formula & symmetry & system & theory & Seebeck coefficient at 300 K (doping 1e+18 per cm³) [μV/K] & Seebeck coefficient at 300 K (doping 1e+19 per cm³) [μV/K] & Seebeck coefficient at 300 K (doping 1e+20 per cm³) [μV/K] \\
\hline
LaAg3S3 & R-3 & electrons & HSE06 with spin–orbit coupling & -328 & -148 & -41 \\